Simulation summary

Formula & Case & Theory & Remark & Mean I-Cu ICOHP (added I bonded to 4 Cu) [eV] & Mean I-Cu bond order ICOBI (added I bonded to 4 Cu) \\
\hline
I/Cu(100) with 1.0 I atoms nm⁻² adsorbed on the originally clean surface & 1.01 nm² cell & r2SCAN+rVV10 & from a provisional projection & -0.96 & 0.16 \\